With r2SCAN+rVV10 and r2SCAN, we obtain for In₂Te₂Se (space group Cc) (remark: signs depend on the cell's orientation) a piezoelectric stress constant (e11) of -0.22 C m⁻², a piezoelectric stress constant (e12) of 0.17 C m⁻², a piezoelectric stress constant (e13) of -0.01 C m⁻², a piezoelectric stress constant (e15) of -0.14 C m⁻², a piezoelectric stress constant (e24) of 0.01 C m⁻² and a piezoelectric stress constant (e26) of 0.11 C m⁻².
Calculations on AuCu3-type Tl₃Tm with DFT (r2SCAN) yield a frequency of the highest phonon mode of 110 cm⁻¹, a mean phonon frequency of 65 cm⁻¹, a Debye temperature Θ_D based on the mean phonon frequency ⟨ω⟩ of 124 K, a largest phonon band gap of 0 cm⁻¹, a zero-point energy of 12.1 meV per atom and a constant-volume specific heat (Cv, 298 K) of 0.126 J/g·K.
Calculations on SnMnF₆ (space group R-3) with r2SCAN+U yield a frequency-pressure slope of the highest phonon mode of -2.9 cm-1/GPa, a Grueneisen coefficient of the highest-lying vibrational mode of -0.06, a minimum phonon Gruneisen parameter with a low-frequency cutoff of 50 cm-1 of -0.3 and a K_0 of 12 GPa.
With DFT (r2SCAN), we obtain for rock-salt titanium carbide (at 600 kelvin) a cubic force at classical thermal amplitudes (% of harmonic) of 13, a percentage contribution of four-phonon processes to the scattering of heat-carrying phonons of 6 and a percentage of lattice thermal conductivity from wave-like tunnelling of 0.00.